orthorhombic antimony(III) selenide in Pnma, interstitial W by hybrid DFT (HSE06) -> distance from the W atom to its nearest neighbour, Se (charge +6) 2.29 Å, distance from the W atom to its nearest neighbour, Se (charge +5) 2.29 Å, distance from the W atom to its nearest neighbour, Se (charge +3) 2.54 Å, distance from the W atom to its nearest neighbour, Se (charge -1) 2.44 Å, distance from the W atom to its nearest neighbour, Se (charge -2) 2.53 Å, distance from the W atom to its nearest neighbour, Se (charge -4) 2.58 Å
gallium(III) nitride, Ge replacing Ga adjacent to Al replacing Ga, charge +1, atom: Al with 4 N at 1.88 to 1.94 Å, part of the defect by r2SCAN ΔSCF (remark: such values missed their lab check, which had only other elements) -> core-level Al 2p binding-energy shift (relative to Al on Ga's site at charge 0) 0.50 eV, initial-state part of the Al 2p shift (relative to Al on Ga's site at charge 0) 0.50 eV, final-state (screening) part of the Al 2p shift (relative to Al on Ga's site at charge 0) 0.00 eV
Si(110):H (1 H per top Si) after H → F exchange at 4.8 sites/nm², recoil ejection of F from the surface, outward normal impulse on the fluorine atom, bound to 1 surface silicon atom and recessed 0.01 Å from the highest atom, 1.25 nm² simulation cell at 0 K by HSE06 on r2SCAN geometries (remark: the same calculation in r2SCAN missed its lab check on differences between elements' cohesive energies) -> frozen-atom removal energy (to take neutral F far away with every atom frozen) 5.66 eV
Si-terminated TaSi2(10-12) with one Ta atom 1.2 Å below the surface replaced by Rh by rev-vdW-DF2 -> height of Rh above the clean surface's top atoms -1.48 Å, displacement of Rh from the lattice site 0.30 Å, distance from Rh to the nearest Si 2.43 Å, distance from Rh to the nearest Ta 2.97 Å, Bader charge of Rh -0.85 e, largest displacement of a host atom 0.45 Å
a-In-Zn-O (cation ratio In:Zn = 1:5), O atom (neighbours Zn at 1.96 Å (which has 4 O), Zn at 2.01 Å (5 O), Zn at 2.06 Å (5 O), In at 2.11 Å (4 O); 2.49 Å from the defect) at interstitial H (charge -1; as H on metal; nearest metals Zn at 1.7 Å, In at 1.9 Å, Zn at 2.7 Å, Zn at 2.8 Å and Zn at 3.0 Å) by DFT (r2SCAN) (remark: such values missed their lab check; a learned potential made the glass; usually not the lowest form at this charge; includes a lasting rearrangement of the glass) -> quadrupole coupling C_Q of ¹⁷O 3.62 MHz, field-gradient asymmetry η 0.69
gas-phase dissociative ionization e⁻ + ScCl2(OSiMe3) → ScCl(OSiMe3)⁺ (rearranged) + Cl + 2 e⁻ by B2GP-PLYP-D3(BJ)//ωB97X-D3(BJ) (remark: not checked against measurements) -> thermochemical threshold energy at 0 K 11.34 eV
cubic boron nitride, Mg replacing B, net magnetization 2 μB (q = +1), 1 μB (q = 0) by hybrid DFT (HSE06) (remark: such energies were too low in their lab check) -> vertical emission energy if radiative (electron capture at charge +1) 5.36 eV, vertical photoionization energy (hole release from charge +1) 0.43 eV
alpha-aluminium oxide in R-3c, Os replacing Al, charge -2, spin 1/2, about C1 symmetry, nucleus: O with 4 Al at 1.84 to 2.01 Å, 3.2 Å from the atom with the most spin by hybrid DFT (HSE06) (remark: this charge is never the stable one) -> isotropic ¹⁷O hyperfine coupling a -6.96 MHz, axial ¹⁷O hyperfine coupling b (A∥ = a + 2b) -0.79 MHz, quadrupole coupling eQVzz/h of ¹⁷O 2.06 MHz, field-gradient asymmetry η 0.48, net spin on the atom (in its Voronoi cell) 0.006 electrons, net s spin on the atom (in its PAW sphere) 0.001 electrons
reactant complex of the gas-phase protolysis VOCl3 + (CH3)2NNH2 → VO(CH3N(CH3)NH)Cl2 + HCl, S = 0 by r2SCAN-D4//ωB97X-D3(BJ) (remark: not checked against measurements) -> enthalpy at 298 K relative to the separated reactants -67.8 kJ/mol
CHCCHCHCHCC on Rh(100) by rev-vdW-DF2 (remark: this method missed its lab check) -> formation energy (against CH4(g) and H2(g)) 5.94 eV
aqueous reaction of the OH⁻ ion with Zr(OSiH3)2(OH)–OSiH3 (a molecular model of zirconium silicate) to cleave the Zr–O linkage, 1 M etchant, +3 explicit H2O, hydrolytic cleavage by ωB97M-V/C-PCM//B3LYP-D4 (remark: this method missed its lab check; the vibrations don't confirm a saddle; the metal has fewer neighbors than in many solids, so may react far more easily than its film; the metal may hold too few waters; ωB97M-V's barriers on metals are below measured ones; forms with a further bridge, which can be much lower, were left out) -> Gibbs energy barrier at 25 °C (largest rise from the reactants or any minimum reached first) 63.1 kJ/mol, log10 of the Eyring rate per bond in s⁻¹ (25 °C, 1 mol/L of etchant) 1.7
divanadium nitride in P-31m, Au replacing N, lowest-energy inequivalent site by DFT (r2SCAN) (remark: not checked against measurements) -> solution energy (against bulk Au and N2) 8.08 eV
β-silicon nitride in P6_3/m, vacant N site adjacent to C replacing N, 3-fold Si-coordinated N site (mean distance 1.74 Å) and 3-fold Si-coordinated N site (mean distance 1.74 Å), total magnetic moment 1 μB for q = -1 and 0 μB for q = -2, metastable configuration for q = -1 by HISS (remark: the pair isn't bound at some charges; such values missed their lab check) -> emission width at 0 K (electron capture at charge -1) 0.56 eV, emission width at 0 K (hole capture at charge -2) 0.58 eV
NO(ads) on Ru(0001) (1.9 CH3C5H4/nm² preadsorbed), A = 1.59 nm² by RPBE//rev-vdW-DF2 (remark: the same calculation in rev-vdW-DF2 missed its lab check on clean surfaces) -> adsorption energy (negative if bound) -2.23 eV
N2H4 adsorbed on bare Ni(111), coverage 1.20 per nm², intact by vdW-DF2 -> shortest bond from adsorbate N to surface Ni 2.12 Å
hydroxylated bixbyite In2O3(111) with 3.4 bridging OH/nm², reaction O-InMe2* + OH → O-InMe(OH)* + Me (ligand's substitution by a radical; following O-H* + InMe3 → O-InMe2* + CH4; the grafted In is bonded to one O and one OH of the surface), surface supercell of 1.78 nm² by r2SCAN+rVV10 (remark: the surface has already gained unpaired spins) -> zero-point correction to the activation barrier (from the adsorbed state) 0.00 eV, zero-point correction to the adsorption energy before reaction 0.05 eV